Calculated properties

1. platinum ad-atom on a single freestanding sheet of 2H-phase MoTe2: DFT-HSE06 (remark: the same atoms are lower as another defect; a hybrid suits the metal reservoir poorly; not checked against measurements) formation energy when neutral (from fcc Pt) 2.03 eV
2. OH-for-N substitution in a suspended h-BN monolayer: DFT-HSE06 (remark: not checked against measurements) formation energy when neutral (from O2 gas, H2 gas and N2 gas) -0.54 eV